Calculated properties

rhombohedral Ru₃Ti₂As₂ (R3m, #160), C_As center, site 3a at 0 0 0.25, in the growth that favours it most by r²SCAN with HSE06 band edges → defect formation energy ΔH_D,q (q = 0, E_F = E_V) 3.77 eV, defect formation energy ΔH_D,q (q = -1, E_F = E_V) 3.78 eV
monoclinic HfCu₂Te₂Se (C2/m, #12), N_Te center, site 4i at 0.42 0 0.63, in the growth that favours it most by r²SCAN with HSE06 band edges → defect formation energy ΔH_D,q (q = 0, E_F = E_V) 2.99 eV, defect formation energy ΔH_D,q (q = -1, E_F = E_V) 3.02 eV
Ca2Zn15Ga2 (R-3m), dilute Mn solute by DFT (r2SCAN) (remark: it replaces Zn; with a chemical potential of -0.11 eV for the replaced atom) → E_sol relative to the pure solute element -0.14 eV
B1 calcium telluride by r²SCAN+rVV10 → formation energy per atom -1.93 eV per atom [expt.: formation enthalpy -65 kcal/mol (NaCl type, 298 K)]
bixbyite indium oxide (Ia3̄, #206), (F_O–C_O) defect complex by hybrid DFT (HSE06) → pair binding energy (Fermi level at the conduction band minimum, isolated defects minus complex) 0.27 eV, pair binding energy (neutral pair from neutral constituents, isolated defects minus complex) 0.16 eV
GaP, Cl migration by the interstitial mechanism, zinc-blende, charge -1 by DFT (r2SCAN) (remark: not checked against measurements) → migration energy barrier for 3D percolation 0.64 eV
beta-silicon nitride (P6₃/m, #176), (Hᵢ–Si_N) defect complex by hybrid DFT (HSE06) → pair binding energy ((Si_N-Hᵢ)²⁺ from Si_N⁺ + Hᵢ⁺, isolated defects minus complex) -0.67 eV, pair binding energy ((Si_N-Hᵢ)⁰ from Si_N⁻ + Hᵢ⁺, isolated defects minus complex) 2.24 eV, pair binding energy ((Si_N-Hᵢ)²⁻ from Si_N⁻ + Hᵢ⁻, isolated defects minus complex) -0.07 eV
tetragonal thorium germanate (I4₁/amd, #141), (101) facet, Th-terminated, with 2 O beneath, from the bulk band edges by DFT (r2SCAN) → ionisation energy 5.34 eV
monoclinic Ni₂Te₃O₈ (C2/c, #15), (100) facet, terminated by a half-occupied layer of O, with a half-occupied layer of Te, a half-occupied layer of O and O beneath, from the bulk band edges by hybrid DFT (HSE06) → E_vac − E_CBM 1.96 eV
monoclinic CrFeY₂O₆ (P2₁/c, #14), (101̄) facet, terminated by 2 O, with O beneath, from the bulk band edges by hybrid DFT (HSE06) → E_vac − E_CBM 2.94 eV
brannerite-type zinc metavanadate, Vac_V center by hybrid DFT (HSE06) (remark: further charges may be stable) → ε(+/0) − E_v 1.34 eV, E_c − ε(+/0) 2.47 eV, ε(0/-) − E_v 1.62 eV, E_c − ε(0/-) 2.20 eV, ε(-/5-) − E_v 2.60 eV, E_c − ε(-/5-) 1.22 eV
AgCdInS3 (Cm), Y on Cd's site by r²SCAN+rVV10 with HSE06 band edges → ε(+/0) − E_v 1.23 eV, E_c − ε(+/0) 0.02 eV